Computed values

Crystal  Symmetry  Functional  Result
VMn2 intermetallic  I4/mmm, no. 139  SCAN  calculated band gap 0.0 eV
calcium indium nitride (CaInN)  P4/nmm, no. 129  DFT (r2SCAN)  lowest zone-center optical phonon frequency (negative if imaginary) 105.0 1/cm